| compound | symmetry | system | method | result |
|---|---|---|---|---|
| Y4Zn3Ga | Pmm2 | - | r²SCAN, from the Fermi surface | ⟨ω_p⟩ 3.39 eV |
| CuInSeS | Cc, No. 9 | temperature: 300 | HSE06 | lattice thermal conductivity along the c axis at 300 K (BTE, HSE06) 6.55 W/m-K |
| TaNbCu2Al2 | Amm2, No. 38 | (102) face | r²SCAN | γ_surf 2.46 J/m2 |
| InGe2Te3 | Immm | (112) surface | r²SCAN+rVV10 | γ_surf 0.39 J/m2 |